First-principles data

According to HSE06-D3(BJ)//r2SCAN+rVV10, the reaction Zr-O-H* + LaCp3 → Zr-O-La(C5H5)2* + CpH (next cycle's ligand exchange; following O-H* + ZrCl4 → O-ZrCl3* + HCl and then O-ZrCl3* + H2O → O-ZrCl2(OH)* + HCl and then O-ZrCl2(OH)* + H2O → O-ZrCl(OH)2* + HCl and then O-ZrCl(OH)2* + H2O → O-Zr(OH)3* + HCl; the grafted Zr is bonded to one O and one OH of the surface) on (101) face of α-cristobalite (SiO2) bearing 4.9 single silanols (≡Si–OH) per square nanometre (simulation cell of area 1.63 nm²) has a slab ε_LUMO referenced to the vacuum level (after the step, any evolved gas removed) of -1.54 eV. At the HSE06-D3(BJ)//r2SCAN+rVV10 level, the etch step (*N)SiF3 + H2O(g) → *NH + SiF3(OH)(g) (H2O breaking the last Si-N back bond; once the site has reacted with 2 HF) on F/NH-terminated β-Si3N4(0001) (6.0 F/nm², 6.0 NH/nm²) (in-plane cell area of 1.50 nm²) (remark: one edge is a state of the slab's back) shows a position of the slab's lowest empty electronic level after the step and loss of any gaseous product (vacuum level set to zero) of -1.70 eV.